Compound & Symmetry & Functional & Remark & Calculated E_gap [eV] \\
\hline
NiIn12V3O28 & Imm2 & DFT-HSE06 & - & 1.16 \\
Ba24Sc23O56(AsO4) & Pm & DFT-HSE06 & - & 3.28 \\
Tl24HgZn7Cl40 & I-4m2 & HSEsol & - & 3.33 \\
NaCl-type thulium bismuthide & - & DFT-r2SCAN & 4f levels left out & 0.00 \\